First-principles data

| Crystal | Method | Remark | Diffuson thermal conductivity (Allen-Feldman) at 300 K [W/m-K] | Thermal diffusivity at 300 K [mm²/s] |
|---|---|---|---|---|
| amorphous Hf11.4Ta10.4Si9.8O68.4 | r²SCAN+rVV10 | a learned potential made the glass; this method failed its lab check; its conductivities tend to be low | 0.618 | 0.292 |